| formula | space group | method | average distance from In to its 5 nearest neighbors [angstrom] |
|---|---|---|---|
| Au₄InPd₂Sn₇ | P1, no. 1 | DFT-PBEsol | 2.830 |